Within GGA-PBEsol, Al2CuNi3 in Cmmm is found to have a lowest ω_opt(Γ) (< 0 if imaginary) of 145.4 cm⁻¹. Within SOGGA, Ag replacing Au (Ag(Au)) in AuNiY in P21/c (substitution level 1/8) is found to have a density of electronic states g(E) within roughly 0.4 eV on either side of the Fermi level of 0.674 states/eV per atom. A neutral vacant In site (Va(In)) (next to 3 As and 1 P) in ordered In0.4Ga0.6P0.8As0.2 in Cm (30-atom supercell, elemental reference states) was studied in vdW-DF-C09 (remark: doubtful: it includes the strain energy of another functional's geometry), where its ΔE_f equals 1.8 eV. Within WC, a (001)-oriented Pt2W surface in Cmcm (6.8 Å thin film) (remark: doubtful: it includes the strain energy of another functional's geometry) is found to have a surface formation energy of 2.4 J m⁻². a (100)-oriented MgRb2Cl2I2 surface in I4/mmm (5.1 Å thin film) was studied in r2SCAN meta-GGA, where its calculated E_g^dir equals 4.293 eV. Within r2SCAN meta-GGA, Lu3YS3O4 in Amm2 is found to have a harmonic mean of the directional hole effective masses of 0.811 m_0 and a mixing energy relative to Y4S3O4 and Lu4S3O4 in the Amm2 structure of 5.749 meV/atom. Within HSE06 hybrid DFT, a (010)-oriented BiCuCa surface in Pnma (11.5 Å thin film) is found to have a CBM depth below vacuum of 3.4 eV. A neutral C interstitial in Fe13Si3 in Pm-3m (32-atom cell, Fe-rich) was studied in GGA-PBEsol, where its ΔE_f equals 0.9 eV. A neutral La vacancy (next to 2 As and 4 Se) in La8As3Se5 in R-3m (32-atom cell) was studied in HSE06 hybrid DFT, where its density of electronic states g(E) within roughly 0.4 eV on either side of the Fermi level equals 0.326 states/eV per atom. Within HSE03, the (10-10) surface of Ni3Sn in P63/mmc (4.5 Å film) is found to have a work function Φ of 4.5 eV. Within AM05, the (100) surface of Cs5AuBr4 in I4/mmm (10.2 Å film) is found to have a calculated E_g^dir of 3.051 eV. a (10-10)-oriented AlGa2Pd4Ca surface in R-3m (3.7 Å thin film) was studied in GGA-PBEsol, where its work function Φ equals 3.5 eV. Within DFT-LDA, the (010) surface of Ti2NbMo3 in Amm2 (8.7 Å film) is found to have a work function Φ of 4.1 eV. Within GGA-PBEsol, a neutral vacant Ge site (Va(Ge)) (6-fold site) in HfNi6Ge4 in P-6m2 (33-atom supercell, elemental reference states) is found to have a ΔE_f of 2.3 eV. Within GGA-PBEsol, a (001) thin film of TaHfSi (~7 Å thick, indexed on the ordered crystal's axes) is found to have an a of 3.799 Å, an average nearest-neighbor distance of 2.704 Å and a thickness t measured between outermost atomic centres of 4.700 Å. Within SevenNet-0 (machine-learned potential), Zr2Ni4ZnAl in P-3m1 (remark: without LO-TO splitting) is found to have a highest phonon wavenumber at q = 0 (without LO–TO splitting) of 307 cm⁻¹.